a learned potential, on a structure that it relaxed and DFT didn't gives Zr$_{3}$B$_{4}$C (R-3m, rhombohedral) (partner: Al(111), face: (0 0 1)) a W$_{ad}$ on Al(111) (MLIP energies and geometry, not DFT-relaxed) of 3.49 J m⁻² and a wetting ratio with Al(111) from a machine-learned potential (structure relaxed with that potential, not with DFT) of 1.63.